## CeP2 (space group P21/c), (010) surface, 6.2 Å film
BEEF-vdW results
magnetic moment: 0.17 μB per atom

## VPt$_2$S$_4$Te$_2$ (space group C2/m)
r2SCAN meta-GGA results
magnetic moment: 0.16 μB per atom